Formula & Space group & System & Theory & Remark & Result \\
\hline
(001)-oriented Ti$_2$Cr$_2$C$_3$ surface & C2/m & 4.8-Å-thick slab & mBEEF & doubtful: the cells may be in different spin or electronic states, so their differences needn't come from the stated change & density of states N(E) averaged over approximately E$_F$ ± 0.2 eV 0.536 states/eV per atom \\
kotulskite (PdTe) & P6$_3$/mmc & (10-10) surface, 7.2-Å-thick slab & SCAN+rVV10 & doubtful & density of states N(E) averaged over approximately E$_F$ ± 0.2 eV 0.491 states/eV per atom \\
V10Si6C & P-31m & W substituting for V (site 3 of 3), 1 in 20 & PET-OMAD-S (machine-learned potential) & - & energy of substitution 0.52 eV \\
(001)-oriented Ba$_4$SiCl$_4$ surface & C2/m & 9.7-Å-thick slab & MS1 & - & electron affinity χ 1.86 eV \\
La5CuBi3 & P63/mcm & Pd substituting for Cu, 1 in 4 & GAM & - & density of states N(E) averaged over approximately E$_F$ ± 0.4 eV 1.380 states/eV per atom \\
(10-10)-oriented Sc$_3$Pt$_4$In surface & R-3m & 5.3-Å-thick slab & r2SCAN & - & mean distance to the closest neighbouring atom 2.645 angstrom; film thickness (nucleus to nucleus) 3.994 angstrom; closest atom–atom distance 2.525 angstrom \\
(10-11)-oriented Ta$_7$Cr$_6$ surface & R-3m & 12.6-Å-thick slab & MACE-MPA-0 (machine-learned potential) & - & surface formation energy 2.57 J m-2 \\
SrInBF$_6$ & P1 & two-dimensional (2D) nanosheet, 1L & r²SCAN+rVV10 & doubtful & directional harmonic mean hole mass ⟨1/m$_h$*⟩⁻¹ 2.305 m_e \\
SrNi$_2$Sb$_2$ & P4/nmm & - & LDA & - & density of states N(E) averaged over approximately E$_F$ ± 0.4 eV 0.594 states/eV per atom \\
Fe$_2$Co$_5$Ni$_4$Pd & C2/m & - & HSE06 & - & largest atomic spin magnetic moment 3.357 μB \\
ScPt$_3$Al$_2$ & P6$_3$/mmc & - & LDA & doubtful: it includes the strain energy of another functional's geometry & E$_{form}$ -1.19 eV/atom \\
(110)-oriented Zr$_3$Ti$_2$Ag surface & P4/mmm & 10.8-Å-thick slab & WC & - & theoretical E$_{gap}$ 0.00 eV \\
InBiSe2 & R3m & - & HSEsol & - & theoretical E$_{gap}$ 0.79 eV \\
Ru$_4$Co$_5$ & I4/mmm & - & r2SCAN & doubtful & mean distance to the closest neighbouring atom 2.535 angstrom \\
Ba$_2$CdSe$_2$F$_2$ & P-4m2 & neutral vacancy on the Se sublattice, 28-atom supercell & r2SCAN & - & greatest distance moved by any host atom 0.513 angstrom \\
ZrSe$_2$I$_2$ & - & substitutional Hf impurity at the Zr site in a sheet, 16.7% Hf doping & TASK & - & electron affinity χ 4.06 eV \\